First-principles data

Task: estimate the DFT-r2SCAN result for MgNi₃B₂ [P6₄22].
Answer: plasma energy 1.7 eV, root mean square Fermi speed 0.26 ×10⁶ m/s, states of both spins at Fermi level 0.17 per eV per atom, electron phonon coupling lambda 0.10, transport electron phonon coupling 0.10 and phonon energy below which half of the transport coupling lies 26 meV